DFT (r2SCAN) predicts that an electron trapped by its own lattice distortion in delafossite YCuO2 (R-3m, no. 166) (remark: the carrier may be free) has a polaron self-trapping energy of 0.69 eV, a level depth from the CBM (E_CBM − E) of 1.98 eV and an energy cost of the lattice distortion of 1.29 eV.
DFT (r2SCAN) gives a hole trapped by its own lattice distortion in ordered Cd0.2Zn0.8S (P3m1, no. 156) (remark: no self-trapped carrier was found) a polaron self-trapping energy of 0.00 eV.
r²SCAN+rVV10 gives an electron trapped by its own lattice distortion in Hf2TiS6 (C2/m, no. 12) (remark: no self-trapped carrier was found) a polaron self-trapping energy of 0.00 eV.
DFT (r2SCAN) predicts that a hole trapped by its own lattice distortion in CaGa4O7 (C2/c, no. 15) has a polaron self-trapping energy of 0.83 eV, a level position above the VBM of 2.22 eV and an energy cost of the lattice distortion of 1.39 eV.
r²SCAN+rVV10 predicts that an electron trapped by its own lattice distortion in ilmenite-type TiSnO3 (R-3, no. 148) has a polaron self-trapping energy of 0.37 eV, a level depth from the CBM (E_CBM − E) of 1.05 eV, an energy cost of the lattice distortion of 0.68 eV and a hopping energy barrier E_hop of 0.16 eV.
DFT (r2SCAN) predicts that an electron trapped by its own lattice distortion in Fe2TiSi (Fm-3m, no. 225) (remark: no self-trapped carrier was found) has a polaron self-trapping energy of 0.00 eV.
r²SCAN+rVV10 gives a hole trapped by its own lattice distortion in CuPt-ordered InAs0.5P0.5 (remark: no self-trapped carrier was found) a polaron self-trapping energy of 0.00 eV.
r²SCAN+rVV10 predicts that an electron trapped by its own lattice distortion in ordered In0.75Al0.25Sb (I-42m, no. 121) (remark: no self-trapped carrier was found) has a polaron self-trapping energy of 0.00 eV.
r²SCAN+rVV10 gives a hole trapped by its own lattice distortion in aurous chloride (AuCl) (I4_1/amd, no. 141) (remark: no self-trapped carrier was found) a polaron self-trapping energy of 0.00 eV.
DFT (r2SCAN) predicts that a self-trapped hole in Na2Ga2GeO6 (C2/m) has a polaron self-trapping energy of 0.71 eV, a level position above the VBM of 2.02 eV and an energy cost of the lattice distortion of 1.31 eV.
DFT (r2SCAN) gives a hole trapped by its own lattice distortion in MgCd2S3 (Imm2, no. 44) (remark: no self-trapped carrier was found) a polaron self-trapping energy of 0.00 eV.
r²SCAN+rVV10 gives a hole trapped by its own lattice distortion in BiIn3S4 (Cc, no. 9) a polaron self-trapping energy of 0.17 eV, a level position above the VBM of 0.77 eV and an energy cost of the lattice distortion of 0.60 eV.